Calculated properties

| Compound | Space group | System | Method | Remark | Result |
|---|---|---|---|---|---|
| monoclinic HfO$_{2}$ | - | N$_{\mathrm{O}}$–N$_{\mathrm{O}}$ pair, 4-fold Hf-coordinated O site (mean distance 2.20 Å) and 4-fold Hf-coordinated O site (mean distance 2.20 Å), total magnetic moment 0 μB for q = 0 and 1 μB for q = -1, metastable configuration for q = 0 | DFT (r2SCAN) | one charge is never the lowest (negative U); a lower electronic state was found; such values missed their lab check | lattice relaxation energy in charge state 0, starting from the relaxed structure of charge state -1 1.81 eV; S (q = 0, from the q = -1 geometry) 43; effective phonon energy at charge 0, 0/-1 configuration coordinate 39 meV; lattice relaxation energy in charge state -1, starting from the relaxed structure of charge state 0 3.01 eV; S (q = -1, from the q = 0 geometry) 92; effective phonon energy at charge -1, 0/-1 configuration coordinate 31 meV |
| wurtzite GaN | P63mc | F on N's site next to Mn on Ga's site, net spin 4 μB at charge 0 and 5 μB at charge -1 | DD-r2SCAN | one charge is never the lowest (negative U); may be a broken-symmetry spin state; it has rearranged away from the named sites; from an extrapolated curve; such values missed their lab check | lattice relaxation energy in charge state -1, starting from the relaxed structure of charge state 0 0.99 eV; S (q = -1, from the q = 0 geometry) 41 |
| β-Si3N4 | P63/m | C on Si's site next to Ti on Si's site, net spin 1 μB at charge -1 and 0 μB at charge -2, in a metastable form at charge -1 | DFT (r2SCAN) | the spin is unsure; such values missed their lab check | lattice relaxation energy in charge state -1, starting from the relaxed structure of charge state -2 1.31 eV; S (q = -1, from the q = -2 geometry) 28; effective phonon energy at charge -1, -1/-2 configuration coordinate 42 meV; lattice relaxation energy in charge state -2, starting from the relaxed structure of charge state -1 1.33 eV; S (q = -2, from the q = -1 geometry) 19; effective phonon energy at charge -2, -1/-2 configuration coordinate 65 meV |
| 4H-SiC | - | pair made of a vanadium substitutional on Si and a Si vacancy defect, Si(h) and Si(k) sites, total magnetization 1 μ_B (q = -2) and 0 μ_B (q = -3) | DFT (r2SCAN) | the spin is unsure; may be a broken-symmetry spin state; such values missed their lab check | lattice relaxation energy in charge state -2, starting from the relaxed structure of charge state -3 0.32 eV; S (q = -2, from the q = -3 geometry) 6.1; effective phonon energy at charge -2, -2/-3 configuration coordinate 43 meV; lattice relaxation energy in charge state -3, starting from the relaxed structure of charge state -2 0.26 eV; S (q = -3, from the q = -2 geometry) 4.8; effective phonon energy at charge -3, -2/-3 configuration coordinate 41 meV |
| Si-I | - | Bi$_{\mathrm{Si}}$–N$_{\mathrm{i}}$ pair, N↑ − N↓ equivalent to 1 μB at q = +1 and 0 μB at q = 0 | DD-r2SCAN | such values missed their lab check | lattice relaxation energy in charge state +1, starting from the relaxed structure of charge state 0 0.29 eV; S (q = +1, from the q = 0 geometry) 29; effective phonon energy at charge +1, +1/0 configuration coordinate 10 meV; lattice relaxation energy in charge state 0, starting from the relaxed structure of charge state +1 0.39 eV; S (q = 0, from the q = +1 geometry) 19; effective phonon energy at charge 0, +1/0 configuration coordinate 20 meV |